Calculated properties

Crystal & Symmetry & Case & Theory & Remark & Result \\
\hline
AlCuMg$_{4}$ & I422, No. 97 & - & N12 & - & D(E) averaged from about 0.2 eV below to about 0.2 eV above E$_{F}$ 0.401 states/eV per atom \\
In$_{2}$Ti$_{6}$N & P$\bar{3}$m1, No. 164 & - & hybrid DFT (HSE06) & - & D(E) averaged from about 0.2 eV below to about 0.2 eV above E$_{F}$ 0.816 states/eV per atom \\
TiNi5 & Cmmm & -1% uniaxial strain along [001] & r2SCAN+rVV10 & - & D(E) averaged from about 0.2 eV below to about 0.2 eV above E$_{F}$ 1.021 states/eV per atom; strain energy per atom 0.543 meV per atom; uniaxial normal stress (compression negative) -1.576 GPa \\
TiNi & P2$_{1}$/m, No. 11 & sheared by +3.6% between the [100] and [010] axes & hybrid DFT (HSE06) & - & D(E) averaged from about 0.2 eV below to about 0.2 eV above E$_{F}$ 0.272 states/eV per atom; average Fermi velocity 3.970 10⁵ m/s; strain energy per atom 5.391 meV per atom; shear component of the stress tensor 3.481 GPa \\
Al$_{2}$Co$_{2}$Si & P$\bar{3}$m1, No. 164 & - & DFT-LDA & - & D(E) averaged from about 0.2 eV below to about 0.2 eV above E$_{F}$ 0.592 states/eV per atom \\
Pt$_{2}$Nb & Immm, No. 71 & sheared by +4.5% between the [100] and [001] axes & DFT (r2SCAN) & - & D(E) averaged from about 0.2 eV below to about 0.2 eV above E$_{F}$ 0.526 states/eV per atom; average Fermi velocity 6.405 10⁵ m/s; strain energy per atom 7.839 meV per atom; shear component of the stress tensor 3.522 GPa \\
Ga$_{4}$NP$_{2}$As & R3m, No. 160 & at 6 gigapascals & TM & doubtful: the cell isn't fully relaxed & D(E) averaged from about 0.2 eV below to about 0.2 eV above E$_{F}$ 0.053 states/eV per atom \\
ZnCoMn$_{2}$ & P4mm, No. 99 & - & DFT (PBEsol) & doubtful & D(E) averaged from about 0.2 eV below to about 0.2 eV above E$_{F}$ 0.935 states/eV per atom; average Fermi velocity 1.466 10⁵ m/s; electron spin polarization in an energy window around E$_{F}$ 62.94 %; arithmetic mean of the Voigt and Reuss shear moduli 63.66 GPa; VRH-averaged elastic modulus E 162.5 GPa; stiffness matrix element C11 135.3 GPa \\
Hf$_{3}$Se$_{4}$Te$_{2}$ & P3m1, No. 156 & - & optB88-vdW & - & D(E) averaged from about 0.2 eV below to about 0.2 eV above E$_{F}$ 0.205 states/eV per atom \\
ReSi (rhenium monosilicide) & P2$_{1}$3, No. 198 & - & DFT (PBEsol) & - & D(E) averaged from about 0.2 eV below to about 0.2 eV above E$_{F}$ 0.638 states/eV per atom \\
LiRh2Al & Fm-3m & - & r2SCAN+SOC & - & D(E) averaged from about 0.2 eV below to about 0.2 eV above E$_{F}$ 0.605 states/eV per atom \\
Mo$_{3}$S$_{3}$Se$_{2}$Te & P3m1, No. 156 & - & GFN1-xTB (tight binding) & doubtful: it relaxed to a cell whose proportions differ from the given one's by over 8% & D(E) averaged from about 0.2 eV below to about 0.2 eV above E$_{F}$ 0.578 states/eV per atom; arithmetic mean of the Voigt and Reuss shear moduli 25.12 GPa; VRH-averaged elastic modulus E 63.84 GPa; stiffness matrix element C11 90.28 GPa; stiffness matrix element C12 9.30 GPa; stiffness matrix element C13 31.66 GPa \\